Calculated properties

a-InGaZnO4 (low density, 4.75 g/cc), Zn atom (bonded to 4 O; 3.95 Å from the defect) at an O vacancy (charge +2; the missing O was bonded to 2 In and 1 Zn; nearest metals Zn at 2.4 Å, Zn at 2.8 Å, In at 2.9 Å, Ga at 3.9 Å and Zn at 4.0 Å) | HSE06 on r2SCAN geometries (remark: such values missed their lab check; a learned potential made the glass; includes a lasting rearrangement of the glass; the sign means little, as η is near 1) | nuclear quadrupole coupling constant C_Q of ⁶⁷Zn: 13.1 MHz